DFT results

formula & system & method & remark & distance between the attacked Si and the leaving O [Å] & Si(attacked)–F(molecule) distance [Å] & distance between the F of the molecule and the transferred H [Å] & distance between the leaving O and the transferred H [Å] \\
\hline
Si2N2O glass & reaction Si-O + HF → Si-F + H-O of one molecule with one Si-O bond, pre-reactive complex for attack on Si with 3 O and 1 N neighbours, at one 1.63 Å bond chosen for a low-lying transition state, the departing O joined to 2 Si at 122° to the bond & r2SCAN+rVV10 & a learned potential made the glass & 1.63 & 3.27 & 0.95 & 3.43 \\